DFT results

* AuCdAlTe3 [Cm]: LDA (remark: doubtful: it includes the strain energy of another functional's geometry) formation energy -0.27 eV per atom